Within r²SCAN, iridium platinum silver oxide (IrPt2AgO6) [R3, No. 146] is found to have a V/N of 11.8 Å3/atom.